formula	symmetry	system	functional	remark	result
Bi3InS6	Cm	P substituting for S (site 3 of 6), 1 in 18	r2SCAN meta-GGA	doubtful: it includes the strain energy of another functional's geometry	substitution energy E_sub 2.01 eV
La2Rh4ZnGe3	P-4m2	neutral La vacancy, 30-atom cell, from the pure elements	DFT (PBEsol)	-	ΔEf 4.28 eV